## initially bare Si(100), with buckled dimers (p(2×2)), then modified (added F: 5.1 per nm²), recoil ejection of F from the surface, kick along the outward normal to the F atom, which has 1 F-Si bond to the surface and is outermost, 1.18 nm² cell at 0 K
r2SCAN molecular dynamics results
remark: this method missed its lab check on differences between elements' cohesive energies
minimum recoil energy for ejection: 6.78 eV
threshold recoil energy as a multiple of the removal energy without relaxation: 1.19

## Si0.5Ge0.5(100)-(2×1), with one Cl on each dimer atom, recoil ejection of Cl from the surface, kick along the outward normal to the Cl atom, which has 1 Cl-Ge bond to the surface and is outermost, 1.22 nm² cell at 0 K
r2SCAN molecular dynamics results
remark: not checked against measurements
minimum recoil energy for ejection: 3.93 eV
threshold recoil energy as a multiple of the removal energy without relaxation: 1.11